{"formula": "α-quartz SiO2(0001) with 9.7 geminal silanols per nm², then modified (OH replaced by Cl: 9.7 per nm²)", "case": "recoil ejection of OSiCl3 from the surface, kick along the outward normal to the group OSiCl3 as a whole, which has 1 O-Si bond to the surface and whose O lies 2.95 Å below the highest atom, 1.44 nm² cell at 0 K", "xc": "r2SCAN molecular dynamics", "remark": "not checked against measurements; a weaker kick already tears the group apart; it probably has to squeeze past another atom; the threshold for a recoil of one of its atoms alone could be quite different", "threshold recoil energy [eV]": 20.5, "ratio of the threshold recoil energy to the frozen-atom removal energy": 3.62}